Simulation summary

orthorhombic MoPd3 (#59) was studied in r²SCAN, where its Debye temperature derived from elastic moduli equals 361.4 K. Within HSE06, monoclinic TiIn3N4 (#6) is found to have a Debye temperature derived from elastic moduli of 363.9 K. Within PBEsol, monoclinic K2Ga2S2TeSe (#6) is found to have a Debye temperature derived from elastic moduli of 131.2 K. Within PBEsol, trigonal Li6OTe2 (#164) is found to have a Debye temperature derived from elastic moduli of 326.5 K. Within PBEsol, monoclinic Cu2CdSnS2Se2 (#5) is found to have a Debye temperature derived from elastic moduli of 247.3 K. Within PBEsol, monoclinic CsRb3I8 (#8) is found to have a Debye temperature derived from elastic moduli of 79.13 K. Within PBEsol, trigonal MgScTa (#156) is found to have a Debye temperature derived from elastic moduli of 290.8 K. Within HSE06, orthorhombic ZrCoZn (#63) is found to have a Debye temperature derived from elastic moduli of 391.4 K.